First-principles data

Crystal & Space group & Theory & Remark & Result \\
\hline
Zr$_4$GaSi & I422, tetragonal & DFT (PBEsol) & - & density of states N(E) averaged over approximately E$_F$ ± 0.2 eV 0.740 states/eV per atom; Hill shear modulus 75.01 GPa; VRH-averaged elastic modulus E 187.3 GPa; single-crystal elastic constant C11 192.9 GPa; single-crystal elastic constant C12 81.73 GPa; single-crystal elastic constant C13 89.04 GPa \\
CaLaPd$_2$As$_2$ & C2/m, monoclinic & hybrid DFT (HSE06) & - & calculated E$_g$ 0.00 eV \\
Nb$_2$Ru & P4/mmm, tetragonal & hybrid DFT (HSE06) & - & calculated E$_g$ 0.00 eV \\
Sr2SiO4 & P21/m & revPBE0 & - & volume per atom 15.3 Å3/atom \\
CaSn2Pb2S5 & Imm2 & hybrid DFT (HSE06) & - & heat of formation -0.82 eV atom⁻¹ \\
tetragonal Zn$_2$HgBeS$_4$ & #121 & DFT (PBEsol) & - & CBM effective mass 0.20 m_0 \\
CaY$_3$Pt$_4$Mg$_2$ & C2, monoclinic & r2SCAN+SOC & doubtful: it includes the strain energy of another functional's geometry & heat of formation -1.04 eV atom⁻¹ \\
TaZnAl$_2$ & I4/mmm, tetragonal & DFT (PBEsol) & - & product of resistivity and electron mean free path, averaged over directions 15.18 10⁻¹⁶ Ω m²; product of resistivity and electron mean free path in the ab plane 14.80 10⁻¹⁶ Ω m²; out-of-plane (c-axis) ρλ product 16.00 10⁻¹⁶ Ω m²; polycrystalline Poisson's ratio ν (Hill average) 0.234; aggregate compressional wave velocity V$_P$ 5.691 km/s; transverse elastic wave velocity in the polycrystal 3.354 km/s \\